Calculated properties

| compound | symmetry | system | theory | remark | result | measured |
|---|---|---|---|---|---|---|
| SrMgPdZn | R3m | - | r2SCAN meta-GGA | - | E_form -0.4 eV atom⁻¹ | - |
| BaCu2Ga2Sr | No. 164 | - | MACE-MPA-0 (machine-learned potential) | - | B_0 37 GPa | - |
| NbAsS | Immm | - | DFT (PBEsol) | - | E_form -0.8 eV atom⁻¹ | - |
| Pd3Se2 | No. 155 | - | DFT (PBEsol) | - | atomic volume 18 Å³ per atom | - |
| SiWCN | P3m1 | - | DFT (PBEsol) | - | E_form -0.1 eV atom⁻¹ | - |
| Al2InP2Sb | No. 8 | uniaxial strain ε = -1.2% along [100] | r2SCAN meta-GGA | - | E(ε) − E(0) 1.369 meV atom⁻¹; tension-positive uniaxial stress -1.471 GPa | - |
| AlAsGaSb | No. 156 | - | r2SCAN meta-GGA | - | E_form -0.4 eV atom⁻¹ | - |
| vacancy-ordered double perovskite Rb2TeBr6 | Fm-3m | - | GW (G0W0@PBE) | - | calculated direct band gap 3.509 eV | - |
| AgCl5Li4 | No. 160 | at the lattice parameters of Li4AgBr5 | r2SCAN+D3(BJ) | - | average ε_∞ 2.404; long-wavelength refractive index n_∞ averaged over polarisation directions 1.550; Δn (n_e − n_o) -0.009 | - |
| NY | No. 194 | sheared by +4.5% between the [1-100] and [11-20] axes | DFT (PBEsol) | doubtful | low-frequency dielectric constant 64 | - |
| NaRbS2Zn | No. 15 | - | r2SCAN+D3(BJ)-ATM | doubtful: it includes the strain energy of another functional's geometry | E_form -1.3 eV atom⁻¹ | - |
| ZrTa3Ge2 | Fmm2 | - | DFT (PBEsol) | - | intrinsic resistivity at 300 K 37 μΩ cm | - |
| Bi2Li2MgZn | No. 115 | - | HSE06 hybrid DFT | - | density 5.862 g/cm³; average nearest-neighbor distance ⟨d_NN⟩ 2.873 Å; length of lattice vector a 4.711 Å; length of lattice vector c 6.657 Å; Bi-site bond length averaged over the 8 nearest neighbours 2.884 Å | - |
| BeHg3S4 | No. 215 | - | r2SCAN meta-GGA | - | E_form -0.4 eV atom⁻¹ | - |
| Na2CuAs | Cmcm | +2% uniaxial strain along [001], other dimensions held | TASK | - | calculated electronic band gap 1.3 eV | - |
| AsB2Sb | No. 115 | -2.25% strain along the [001] axis, no transverse cell relaxation | r2SCAN meta-GGA | - | average nearest-neighbor distance ⟨d_NN⟩ 2.133 Å; shortest center-to-vertex distance in the B coordination polyhedron 2.104 Å; longest B–X distance (X = first-shell neighbor) 2.220 Å | - |
| Au4HfSi | No. 65 | at the lattice parameters of HfAu4Ga | r2SCAN meta-GGA | - | near-Fermi-level density of states (DOS, window half-width ≈ 0.2 eV) 0.217 states/eV per atom; direction-averaged ω_p 4.404 eV; product of resistivity and electron mean free path, averaged over directions 20.84 10⁻¹⁶ Ω m² | - |
| CaOS3Sb2 | No. 8 | at the lattice parameters of CaIn2S3O | DFT (PBEsol) | doubtful | average ε_∞ 10.13; long-wavelength refractive index n_∞ averaged over polarisation directions 3.183 | - |
| AgCl6Cs2In double perovskite | No. 225 | at the lattice parameters of Cs2AgBiCl6 | DFT (PBEsol) | doubtful | low-frequency dielectric constant 15 | - |
| Ba2Tl2O5 | Ima2 | - | N12 | - | lowest zone-center optical phonon frequency (negative if imaginary) -189.2 cm-1 | - |
| AsBePSn | No. 24 | - | DFT-LDA | - | θ_D^el 384.1 K | - |
| AlInO2 | No. 8 | - | rVV10 | - | density 4.105 g/cm³; average nearest-neighbor distance ⟨d_NN⟩ 1.926 Å; length of lattice vector a 5.132 Å; cell length b 12.41 Å; length of lattice vector c 5.089 Å; lattice angle β of the conventional cell 119.8 ° | - |
| rhombohedral CuLaO3 | - | uniaxial strain ε = +1.2% along [0001] | HSE06 hybrid DFT | - | calculated electronic band gap 0.0 eV | - |
| Ga2Al3P3As2 | Imm2 | at 3 GPa | HSE06 hybrid DFT | - | calculated direct band gap 2.188 eV | - |
| Mn2Co3RuSn2 | Fmmm | - | AM05 | - | near-Fermi-level density of states (DOS, window half-width ≈ 0.4 eV) 0.663 states/eV per atom; spin polarization ratio near the Fermi energy 35.78 %; largest single-site spin moment (m_max) 3.269 Bohr magnetons | - |
| CrB-type GeY | - | - | r2SCAN+D3(BJ) | - | atomic volume 22 Å³ per atom | - |
| Hg2SSe4TeZn4 | No. 5 | sheared by +2.4% between the [100] and [010] axes | HSE06 hybrid DFT | - | average nearest-neighbor distance ⟨d_NN⟩ 2.481 Å; shortest center-to-vertex distance in the S coordination polyhedron 2.349 Å; longest S–X distance (X = first-shell neighbor) 2.614 Å | - |
| GeMgN2 | No. 194 | - | r2SCAN meta-GGA | - | density 3.727 g/cm³; average nearest-neighbor distance ⟨d_NN⟩ 1.822 Å; length of lattice vector a 3.420 Å; length of lattice vector c 10.99 Å; Mg-site bond length averaged over the 6 nearest neighbours 2.244 Å | GeMgN2 (Pna21): density 4.41 g/cm³ (X-ray density, X-ray powder diffraction) |
| As2B3Sb | No. 119 | -1% (001) biaxial strain | OFR2 | - | atomic volume 15 Å³ per atom | - |
| Cd4MgS4Se | R3m | +2.4% biaxial strain in the (11-20) plane | r2SCAN meta-GGA | - | E(ε) − E(0) 8.195 meV atom⁻¹; direction-averaged in-plane stress σ_ip (positive for tension) 2.152 GPa | - |
| Cu2S2SiTe | No. 44 | at 16 GPa | DFT (PBEsol) | doubtful | average ε_∞ 10.69; long-wavelength refractive index n_∞ averaged over polarisation directions 3.270 | - |
| Ni3S | No. 63 | - | MACE-MPA-0 (machine-learned potential) | doubtful: it relaxed to a cell whose proportions differ from the given one's by over 8% | B_0 118 GPa | - |